DFT results

Ga2AgHf [P4/mmm, #123] (at the lattice parameters of NbAgGa2) was studied in vdW-DF3-opt1, where its average DOS within approximately ±0.2 eV of the Fermi level equals 0.315 states/eV per atom.
Within HSE06 hybrid DFT, ZrNiZnAl [P-3m1] is found to have an average DOS within approximately ±0.2 eV of the Fermi level of 0.361 states/eV per atom, an isotropic shear modulus μ (Hill approximation) of 67.24 GPa, a Young's modulus E in the Hill approximation of 170.9 GPa, a second-order elastic constant C11 of 228.2 GPa, a second-order elastic constant C12 of 78.32 GPa and a second-order elastic constant C13 of 73.49 GPa.
Zn3PdAg [C2/c] (on the lattice of Ni3PdAg) was studied in BLYP, where its average DOS within approximately ±0.2 eV of the Fermi level equals 0.270 states/eV per atom.
Within r2SCAN meta-GGA, Al2ZnTa [I-4m2, #119] is found to have an average DOS within approximately ±0.2 eV of the Fermi level of 0.315 states/eV per atom, an average band velocity magnitude at EF of 6.006 10⁵ m/s, a direction-averaged Drude plasma frequency of 4.534 eV, a ħω_p,ab of 4.538 eV, an intraband plasma energy for polarisation parallel to the c axis of 4.527 eV and a mean ρ0 × λ over crystal directions of 15.52 10⁻¹⁶ Ω m².
ScLu3Zr2 [P-62m] was studied in r2SCAN+SOC, where its average DOS within approximately ±0.2 eV of the Fermi level equals 1.359 states/eV per atom.
Rh2LaP2 [I4/mmm, #139] was studied in WC, where its average DOS within approximately ±0.2 eV of the Fermi level equals 0.756 states/eV per atom.
SrIrGe2 [R-3m] (+0.75% biaxial strain in the (0001) plane) was studied in HSE12s, where its average DOS within approximately ±0.2 eV of the Fermi level equals 0.545 states/eV per atom, its average band velocity magnitude at EF equals 4.630 10⁵ m/s, its energy difference ΔE with respect to the unstrained lattice equals 1.868 meV atom⁻¹ and its average in-plane normal stress (+ tensile, − compressive) equals 1.656 GPa.
IrSrO3 [Imma, #74] was studied in AM05, where its average DOS within approximately ±0.2 eV of the Fermi level equals 0.739 states/eV per atom.
Within AM05, WNbC2 [Amm2] (on the lattice of WMoC2) is found to have an average DOS within approximately ±0.2 eV of the Fermi level of 0.582 states/eV per atom.
Within DFT-LDA, Ta2Hf3Sc [P-62m, #189] is found to have an average DOS within approximately ±0.2 eV of the Fermi level of 1.244 states/eV per atom.
Within HSEsol, EuMg2Au [Cmcm] is found to have an average DOS within approximately ±0.2 eV of the Fermi level of 0.428 states/eV per atom, a spin polarization P close to the Fermi level of 8.21 % and a max. atomic spin moment ms of 6.978 Bohr magnetons.
PdZr2Sb3 [P-4m2, #115] (+1.5% isotropic strain within the (001) plane) was studied in LDA+SOC, where its average DOS within approximately ±0.2 eV of the Fermi level equals 0.546 states/eV per atom.
ZnV5 [Cmmm, #65] (at the lattice parameters of V5Au) was studied in SOGGA11, where its average DOS within approximately ±0.2 eV of the Fermi level equals 1.310 states/eV per atom.
Within r2SCAN meta-GGA, AgPt [R-3m, #166] (at the lattice parameters of PtPd) is found to have an average DOS within approximately ±0.2 eV of the Fermi level of 0.350 states/eV per atom and an average band velocity magnitude at EF of 9.294 10⁵ m/s.
Within r2SCAN meta-GGA, RhCu2Ga [P4/mmm] is found to have an average DOS within approximately ±0.2 eV of the Fermi level of 0.213 states/eV per atom, an average band velocity magnitude at EF of 7.040 10⁵ m/s, a direction-averaged Drude plasma frequency of 5.004 eV, a ħω_p,ab of 5.591 eV, an intraband plasma energy for polarisation parallel to the c axis of 3.550 eV and a mean ρ0 × λ over crystal directions of 15.51 10⁻¹⁶ Ω m².
CuSrAsF [P4/nmm, #129] (under +3.38% shear between [100] and [001]) was studied in HSEsol, where its average DOS within approximately ±0.2 eV of the Fermi level equals 0.287 states/eV per atom, its energy difference ΔE with respect to the unstrained lattice equals 2.606 meV atom⁻¹ and its shearing stress equals 1.428 GPa.
IrPtW2 [Amm2, #38] (at the lattice parameters of W2PtAg) was studied in HSE06 hybrid DFT, where its average DOS within approximately ±0.2 eV of the Fermi level equals 0.466 states/eV per atom.
Within HSE06 hybrid DFT, CuLaCa2 [P4mm, #99] is found to have an average DOS within approximately ±0.2 eV of the Fermi level of 1.056 states/eV per atom and an average band velocity magnitude at EF of 2.210 10⁵ m/s.
Within r2SCAN meta-GGA, GaMn3Hf2 [R-3m, #166] (+0.5% isotropic strain within the (0001) plane) is found to have an average DOS within approximately ±0.2 eV of the Fermi level of 0.796 states/eV per atom, an energy difference ΔE with respect to the unstrained lattice of 0.846 meV atom⁻¹ and an average in-plane normal stress (+ tensile, − compressive) of 1.905 GPa.
Within MS1, SrMg2InSn [I4mm] is found to have an average DOS within approximately ±0.2 eV of the Fermi level of 0.257 states/eV per atom.
Within DFT (PBEsol), rhombohedral Sb [R-3m, #166] (+0.5% isotropic strain within the (11-20) plane) (remark: doubtful: the k-mesh, or the interpolation on it, may be too coarse) is found to have an average DOS within approximately ±0.2 eV of the Fermi level of 0.072 states/eV per atom.
Within HSEsol, NbTaAl [Imma] (on the lattice of NbWAl) is found to have an average DOS within approximately ±0.2 eV of the Fermi level of 0.514 states/eV per atom.
ZrPS [P4/nmm, #129] was studied in SCAN, where its average DOS within approximately ±0.2 eV of the Fermi level equals 0.297 states/eV per atom.
MnGaGe [P4/nmm] (-2.4% biaxial strain in the (100) plane) was studied in DFT (PBEsol), where its average DOS within approximately ±0.2 eV of the Fermi level equals 0.613 states/eV per atom, its spin polarization P close to the Fermi level equals -60.43 %, its max. atomic spin moment ms equals 1.654 Bohr magnetons, its energy difference ΔE with respect to the unstrained lattice equals 10.38 meV atom⁻¹ and its average in-plane normal stress (+ tensile, − compressive) equals -5.535 GPa. As measured, unstrained MnGaGe (Cu2Sb type, P4/nmm) has an ordered moment of 1.66 μB (for Mn, M(I) site).
Within MGGAC, ZnLiCsF6 [P312, #149] (under +3% shear between [11-20] and [1-100]) is found to have an average DOS within approximately ±0.2 eV of the Fermi level of 1.123 states/eV per atom.
Within DFT (PBEsol), In2Ag2MgSr [P-3m1, #164] is found to have an average DOS within approximately ±0.2 eV of the Fermi level of 0.428 states/eV per atom, a direction-averaged Drude plasma frequency of 5.198 eV, a ħω_p,ab of 5.895 eV, an intraband plasma energy for polarisation parallel to the c axis of 3.397 eV, a mean ρ0 × λ over crystal directions of 14.90 10⁻¹⁶ Ω m² and an in-plane ρ0 × λ (⊥ c) of 12.14 10⁻¹⁶ Ω m².
CuCdBa [P-6m2, #187] was studied in DFT-LDA, where its average DOS within approximately ±0.2 eV of the Fermi level equals 0.630 states/eV per atom and its average band velocity magnitude at EF equals 5.654 10⁵ m/s.
Within DFT (PBEsol), V2LaSi2C [P4/mmm, #123] (at the lattice parameters of LaMo2Si2C) is found to have an average DOS within approximately ±0.2 eV of the Fermi level of 0.740 states/eV per atom, a direction-averaged Drude plasma frequency of 2.698 eV, a ħω_p,ab of 2.838 eV, an intraband plasma energy for polarisation parallel to the c axis of 2.393 eV, a mean ρ0 × λ over crystal directions of 20.15 10⁻¹⁶ Ω m² and an in-plane ρ0 × λ (⊥ c) of 17.04 10⁻¹⁶ Ω m².
AlNiAs [F-43m, #216] (at the lattice parameters of NiAlP) was studied in DFT (PBEsol), where its average DOS within approximately ±0.2 eV of the Fermi level equals 0.201 states/eV per atom, its average band velocity magnitude at EF equals 5.761 10⁵ m/s and its max. atomic spin moment ms equals 0.000 Bohr magnetons.
W3Ta2Ti [Cmm2, #35] was studied in DFT (PBEsol), where its average DOS within approximately ±0.2 eV of the Fermi level equals 0.975 states/eV per atom, its isotropic shear modulus μ (Hill approximation) equals 79.94 GPa, its Young's modulus E in the Hill approximation equals 215.2 GPa, its direction-averaged Drude plasma frequency equals 5.877 eV, its mean ρ0 × λ over crystal directions equals 7.611 10⁻¹⁶ Ω m² and its Poisson's ratio (Voigt–Reuss–Hill average) equals 0.346.
CuPd2Zn [Fm-3m, #225] (at the lattice parameters of MgPd2Cu) was studied in MS0, where its average DOS within approximately ±0.2 eV of the Fermi level equals 0.174 states/eV per atom and its average band velocity magnitude at EF equals 9.572 10⁵ m/s.
VWTiC3 [P3m1, #156] (+1% isotropic strain within the (10-10) plane) was studied in OFR2, where its average DOS within approximately ±0.2 eV of the Fermi level equals 0.496 states/eV per atom.